bare θ-TaN(0001), ending in Ta, Si atom (in C4H12NSi; bonded to N and 2 C, and to 2 Ta of the surface) of reacted SiMe2(NMe2)2 (split into C4H12NSi (on Ta) and C2H6N (on Ta)), adsorption density 1.12 nm⁻² | RPBE ΔSCF on r2SCAN+rVV10 geometries (remark: its lab check passed, but had no case like this; the surface is metastable, as it has a lower form; other products may be lower) | Si 2p3/2 BE (vs. E$_{F}$, one-point calibration to experiment) 100.24 eV
Si-terminated bare CoSi$_{2}$(111) surface (outermost trilayer Si-Co-Si), surface Si atom (bonded to 3 Co and 2 Si, and to Cl of the adsorbate; level with the adsorbate-free surface's top heavy atom) beside reacted GaCl3 (split into Cl2Ga (on Co and Si) and Cl (on Co and Si)), adsorption density 0.91 nm⁻² | r2SCAN ΔSCF on r2SCAN+rVV10 geometries (remark: its lab check passed, but had no case like this; other products may be lower) | Si 2p3/2 BE (vs. E$_{F}$, one-point calibration to experiment) 99.67 eV | Si 2p3/2 CLS relative to the substrate component 0.29 eV | initial-state contribution to the Si 2p3/2 core-level shift relative to the substrate peak 0.33 eV | Si 2p3/2 final-state shift vs. the substrate line -0.04 eV
bare Cu(100), Si atom (in Cl3Si; bonded to 3 Cl, and to Cu of the surface) of reacted SiCl4 (split into Cl3Si (on Cu) and Cl (on Cu)), coverage 0.99 per nm² | r2SCAN ΔSCF on r2SCAN+rVV10 geometries (remark: its lab check passed, but had no case like this; other products may be lower) | Si 2p3/2 BE (vs. E$_{F}$, one-point calibration to experiment) 101.58 eV
Si(100)-(2×1):H,OH with one of each on every dimer and all OH along the same edge of the row, surface Si atom (bonded to H and 3 Si; 2.9 Å below the adsorbate-free surface's top heavy atom) beside reacted HI (split into I (on Si) and H (on Si)), adsorption density 0.85 nm⁻² | PBEsol ΔSCF on r2SCAN+rVV10 geometries (remark: its lab check passed, but had no case like this; the surface is metastable, as it has a lower form; other products may be lower) | Si 2p3/2 binding energy (referenced to the vacuum level of the adsorbate-free surface, calibrated to one measured line) 103.66 eV | Si 2p3/2 CLS relative to the substrate component -0.05 eV
α-cristobalite SiO2(101) with 4.9 single silanols per nm², Si atom (in C6H18SbSi2Zn; bonded to 3 C and Sb; one of 2 alike) of the adsorbed product of the step O-ZnCl* + Sb(SiMe3)3 → O-Zn(Sb(SiMe3)2)* + SiMe3Cl (earlier: ZnCl2 binds at O-H and loses Cl as HCl), coverage 0.61 per nm² | PBEsol ΔSCF on r2SCAN+rVV10 geometries (remark: its lab check passed, but had no case like this; the product may have lower forms; less sure, as electrons probably drifted into a level that the hole pulls down) | Si 2p3/2 binding energy (referenced to the vacuum level of the adsorbate-free surface, calibrated to one measured line) 105.52 eV | Si 2p3/2 CLS relative to the substrate component -2.88 eV
AlN(0001), with OH on three in four of the top Al atoms and H2O on the rest, Si atom (bonded to 4 Cl, and to O of the surface) of intact adsorbed SiCl4, coverage 1.00 per nm² | r2SCAN ΔSCF on r2SCAN+rVV10 geometries (remark: its lab check passed, but had no case like this; the slab has an unscreened polarization field; the surface is metastable, as it has a lower form; partly dissociated, with a bond stretched by over 18%; the slab's own field lowers the top's lines by roughly 0.55 eV against the substrate's; a bond of the surface opens) | Si 2p3/2 binding energy (referenced to the vacuum level of the adsorbate-free surface, calibrated to one measured line) 108.00 eV
clean amorphous HfO$_{2}$ surface, Si atom (in C3H9Si; bonded to 3 C, and to O of the surface) of reacted SiMe3Cl (split into C3H9Si (on O) and Cl (on Hf)), adsorption density 0.84 nm⁻² | HSE06 ΔSCF on r2SCAN+rVV10 geometries (remark: its lab check passed, but had no case like this; one small patch, and a learned potential made the glass; other products may be lower) | Si 2p3/2 binding energy (referenced to the vacuum level of the adsorbate-free surface, calibrated to one measured line) 106.00 eV
bare β-Si3N4(0001), surface Si atom (bonded to 3 N, and to O of the adsorbate; 0.3 Å below the adsorbate-free surface's top heavy atom) beside intact adsorbed Ti(OiPr)4, coverage 0.67 per nm² | HSE06 ΔSCF on r2SCAN+rVV10 geometries (remark: its lab check passed, but had no case like this; the surface is metastable, as it has a lower form) | Si 2p3/2 binding energy (referenced to the vacuum level of the adsorbate-free surface, calibrated to one measured line) 107.70 eV | Si 2p3/2 CLS relative to the substrate component 0.88 eV
Si$_{0.5}$Ge$_{0.5}$(100) with all dimers as OH–Si–Ge–H, alternating in orientation along the row, surface Si atom (bonded to O and 2 Ge, and to O of the adsorbate; 1.2 Å below the adsorbate-free surface's top heavy atom) beside adsorbed atomic O, adsorption density 0.82 nm⁻² | r2SCAN ΔSCF on r2SCAN+rVV10 geometries (remark: one random arrangement of the alloy; a bond of the surface opens) | Si 2p3/2 binding energy (referenced to the vacuum level of the adsorbate-free surface, calibrated to one measured line) 105.29 eV | Si 2p3/2 CLS relative to the substrate component 1.65 eV | initial-state contribution to the Si 2p3/2 core-level shift relative to the substrate peak 0.87 eV | Si 2p3/2 final-state shift vs. the substrate line 0.78 eV
clean (0001) surface of hexagonal La$_{2}$O$_{3}$, Si atom (in C3H9Si; bonded to 3 C, and to O of the surface) of reacted SiMe3Cl (split into C3H9Si (on O) and Cl (on La)), adsorption density 0.83 nm⁻² | r2SCAN ΔSCF on r2SCAN+rVV10 geometries (remark: its lab check passed, but had no case like this; other products may be lower; a little less sure, as it converged slowly) | Si 2p3/2 binding energy (referenced to the vacuum level of the adsorbate-free surface, calibrated to one measured line) 105.50 eV
bare monoclinic ZrO2(-111), Si atom (in Cl3Si; bonded to 3 Cl, and to Zr of the surface) of the adsorbed product of the step SiCl3* → SiCl2* + Cl* (earlier: Si2Cl6 dissociates at its bond to SiCl3; SiCl3 = trichlorosilyl), coverage 0.75 per nm² | r2SCAN ΔSCF on r2SCAN+rVV10 geometries (remark: its lab check passed, but had no case like this; the product may have lower forms) | Si 2p3/2 binding energy (referenced to the vacuum level of the adsorbate-free surface, calibrated to one measured line) 106.39 eV
bare, unpassivated (001) surface of the C54 polymorph of TiSi$_{2}$, surface Si atom (bonded to 2 Si and 4 Ti, and to Si of the adsorbate; 0.1 Å below the adsorbate-free surface's top heavy atom; one of 2 alike) beside reacted SiBr4 (split into Br2Si (on Si and Ti) and 2 × Br (on Ti)), adsorption density 0.64 nm⁻² | PBEsol ΔSCF on r2SCAN+rVV10 geometries (remark: its lab check passed, but had no case like this; the thin slab distorts; the surface is metastable, as it has a lower form; other products may be lower) | Si 2p3/2 BE (vs. E$_{F}$, one-point calibration to experiment) 99.27 eV | Si 2p3/2 CLS relative to the substrate component 0.12 eV
Ge(100)-(2×1):H,OH with one of each on every dimer and all OH along the same edge of the row, Si atom (in Cl2HSi; bonded to H and 2 Cl, and to O of the surface) of reacted SiH2Cl2 (split into Cl2H2OSi (with OH from the slab, with no bond to the surface) and H (on Ge)), adsorption density 0.78 nm⁻² | PBEsol ΔSCF on r2SCAN+rVV10 geometries (remark: its lab check passed, but had no case like this; other products may be lower) | Si 2p3/2 binding energy (referenced to the vacuum level of the adsorbate-free surface, calibrated to one measured line) 107.47 eV
Ir(111), with a quarter layer of O in fcc hollows (2×2), Si atom (in C4H11NSi; bonded to H and N, and to O and Ir of the surface) of reacted SiH3(NEt2) (split into C4H11NSi (on Ir and O), OH (with O from the slab, with no bond to the surface) and H (on Ir)), coverage 0.98 per nm² | RPBE ΔSCF on r2SCAN+rVV10 geometries (remark: its lab check passed, but had no case like this; other products may be lower) | Si 2p3/2 BE (vs. E$_{F}$, one-point calibration to experiment) 100.20 eV
bare NiSi(010), in the setting Pnma, whose b is the shortest axis, surface Si atom (bonded to 4 Ni and Si, and to N of the adsorbate; 0.2 Å above the adsorbate-free surface's top heavy atom) beside intact adsorbed SiMe3(NHSiMe3), coverage 0.44 per nm² | r2SCAN ΔSCF on r2SCAN+rVV10 geometries (remark: its lab check passed, but had no case like this; the thin slab distorts; the surface is metastable, as it has a lower form; at best metastable, as a reacted form is lower) | Si 2p3/2 BE (vs. E$_{F}$, one-point calibration to experiment) 99.98 eV | Si 2p3/2 CLS relative to the substrate component 0.42 eV | initial-state contribution to the Si 2p3/2 core-level shift relative to the substrate peak 0.41 eV | Si 2p3/2 final-state shift vs. the substrate line 0.01 eV
clean (110)-oriented GaAs surface, Si atom (in Cl2HSi; bonded to H and 2 Cl, and to As of the surface) of reacted SiHCl3 (split into Cl2HSi (on As) and Cl (on Ga)), adsorption density 0.74 nm⁻² | HSE06 ΔSCF on r2SCAN+rVV10 geometries (remark: its lab check passed, but had no case like this; other products may be lower) | Si 2p3/2 binding energy (referenced to the vacuum level of the adsorbate-free surface, calibrated to one measured line) 107.10 eV